First-principles data

compound & system & method & remark & log10 of the rate of crossing the barrier in s⁻¹ (from the gas at 1 Torr, per free site, 25 °C) & log10 of the rate of crossing the barrier in s⁻¹ (from the gas at 1 Torr, per free site, 250 °C) & log10 of the rate of crossing the barrier in s⁻¹ (from the gas at 1 Torr, per free site, 600 °C) & log10 of the rate constant of crossing the barrier in s⁻¹ (from the adsorbed state, 25 °C) & log10 of the rate constant of crossing the barrier in s⁻¹ (from the adsorbed state, 250 °C) & log10 of the rate constant of crossing the barrier in s⁻¹ (from the adsorbed state, 600 °C) \\
\hline
Si(110), with one H on each top Si atom & etch step Cl2(g) → Cl (on a further H) + Cl (on the site's own Si and its neighbour Si), with the surface's Si-Si (the named bond) and Si-H parted, which frees HCl (the first reaction of Cl2 near the Si-Si chain bond of (*Si)(*SiH)SiCl2; once the site has reacted with 1 HCl), 1.25 nm² cell & transition-state theory on rev-vdW-DF2//r2SCAN+rVV10 & r2SCAN+rVV10 missed its lab check on barriers; another bond may react more easily & 1.1 & 1.8 & 2.3 & 6.9 & 9.1 & 10.3 \\